r2SCAN+rVV10 with HSE06 band edges predicts that O at the P position (O_P) in CuIn3P2Te2 in No. 115 (remark: further charges may be stable) has a no. of unpaired electrons for defect charge 0 of 1 and a no. of unpaired electrons for defect charge -1 of 0.00.

r²SCAN gives Ni2MnAl (111) in No. 225 (Mn-terminated, with Ni beneath) a WF of 3.75 eV.

r2SCAN with HSE06 band edges gives P at the Si position (P_Si) in BaSiF6 in No. 166 a transition level ε(-/+) measured from the VBM of 6.69 eV and a transition level ε(-/+) measured down from the CBM of 3.48 eV.

HSE gives the (100) surface of zinc-blende CuCl in F-43m (ending in half a plane of Cu over Cl, from the bulk band edges) an electron affinity of 3.36 eV.

r2SCAN with HSE06 band edges gives Al at the Hf position (Al_Hf) in Hf3N4 in No. 12 (4i site, fractional coordinates 0.23, 0, 0.73, growth regime where this defect forms most readily) a midgap formation energy of 2.94 eV.

HSE gives a S monovacancy (V_S) in Ba2GeS4 in No. 62 (remark: further charges may be stable; The perfect crystal gains by a distortion that a defect or a carrier set off in another calculation, so it is probably unstable at 0 K, and these numbers are for the undistorted form; From another starting structure this defect rearranged the whole cell, so a lower form exists, its energies are upper limits, and its levels may be wrong) a transition level ε(+/2+) measured from the VBM of 1.30 eV, a transition level ε(+/2+) measured down from the CBM of 2.06 eV, a transition level ε(0/+) measured from the VBM of 1.34 eV and a transition level ε(0/+) measured down from the CBM of 2.03 eV.

r2SCAN+rVV10 with HSE06 band edges predicts that Li at the Ca position (Li_Ca) in anti-K2NiF4-type Ca4Bi2O (4c position, (x, y, z) = (0, 0.5, 0), growth chemical potentials minimizing the defect's E_form) has a midgap formation energy of 0.01 eV.

r2SCAN+rVV10 gives the (101) surface of Al2SnTe in I-42d (ending in half a plane of Al over Te) a mean E_surf of 0.76 J/m2, a filled surface-state level above E_v of 0.26 eV, an unoccupied surface-state depth (E_c − E_ss) of 0.61 eV and a half the trace of the mean surface stress tensor (tensile positive) of 0.9 N/m.